ThCu2P2 in P-3m1, #164, (11-20)-oriented surface, 5.9 Å film | HSE12s | computed band gap 0.46 eV
Mg3Ni4P4 in C2/m, #12, neutral B at an interstitial site, 33-atom cell | r2SCAN | near-Fermi-level density of states (DOS, window half-width ≈ 0.4 eV) 0.372 states/eV per atom
Mg14ZrAl in Amm2, #38, Pb at the Mg position (site 5 of 7), 1 in 28 | HISS | near-Fermi-level density of states (DOS, window half-width ≈ 0.4 eV) 0.388 states/eV per atom
HfTi5Ga6 in Immm | r2SCAN | heat of formation -0.51 eV per atom
YGa3 in C2/m, #12 | N12 | near-Fermi-level density of states (DOS, window half-width ≈ 0.4 eV) 0.335 states/eV per atom
CaCuIn in P-62m, #189, (10-10)-oriented surface, 12.7 Å film | r²SCAN+SOC | near-Fermi-level density of states (DOS, window half-width ≈ 0.2 eV) 0.555 states/eV per atom
ThSi2-type YSi2, Bi at the Si position, 1 in 20 | OFR2 | near-Fermi-level density of states (DOS, window half-width ≈ 0.4 eV) 0.410 states/eV per atom
RbAu3Si in R3, #146, Pb at the Si position, 1 in 7 | SevenNet-l3i5 (machine-learned potential) | substitution energy 0.26 eV
Au2SnBi in Pmmn | HSE06 | near-Fermi-level density of states (DOS, window half-width ≈ 0.2 eV) 0.360 states/eV per atom
Ti2NbCN2 in I4mm, #107, (100)-oriented surface, 4.6 Å film | BLYP (remark: doubtful) | near-Fermi-level density of states (DOS, window half-width ≈ 0.2 eV) 0.488 states/eV per atom
Sr2PdAg in P21/m, #11, (010)-oriented surface, 4.6 Å film | r2SCAN | work function φ 2.73 eV
double perovskite La2NiPtO6 | r²SCAN+rVV10 | largest on-site spin moment 1.620 μB
Ti5TaRu6 in Immm | r²SCAN+SOC (remark: doubtful: it includes the strain energy of another functional's geometry) | heat of formation -0.79 eV per atom
Ga4Al3P4As3 in Imm2, neutral Ga vacancy (site 3 of 4), 28-atom cell | HSE06 | computed widest gap in the density of states around E_F 1.066 eV | computed E_LUMO − E_HOMO 0.000 eV
ScNi5Al4 in P4/mmm, #123 | r2SCAN | computed band gap 0.00 eV
Zr6Ru5Pd in Immm, #71, (001)-oriented surface, 13.8 Å film | r2SCAN | surface energy 2.07 J m-2
Rb2CrCl4 in I4/mmm | PBEsol | heat of formation -1.60 eV per atom
Ca5Ag in C2/m, #12, neutral Ag self-interstitial, 36-atom cell, Ag-rich | HSE06 (remark: doubtful: it includes the strain energy of another functional's geometry) | E_form -0.19 eV
ScTi2Al4 in I4/mmm, #139, neutral Ti vacancy, 28-atom cell, from the pure elements | r²SCAN+D3(BJ)-ATM | E_form 2.57 eV
tetragonal antiperovskite Li2HOCl, ultrathin sheet, 3 layers | r²SCAN+D3(BJ) (remark: doubtful) | work function φ 8.91 eV
Ca2RhPdSn4 in Amm2, #38 | r2SCAN | near-Fermi-level density of states (DOS, window half-width ≈ 0.4 eV) 0.359 states/eV per atom
Hf8Ni4As3P in Cm, #8 | r²SCAN+rVV10 (remark: doubtful: it includes the strain energy of another functional's geometry) | Hf2NiP–Hf2NiAs mixing energy (P21/m endmembers as reference) 2.067 meV atom⁻¹
Mo4IrPt2Ni in Amm2, #38 | PBEsol | mean atomic volume 14.4 A^3/atom
RuIr in I41/amd, #141, Au at the Ir position, 1 in 16 | PET-OMat-S (machine-learned potential) | substitution energy 1.29 eV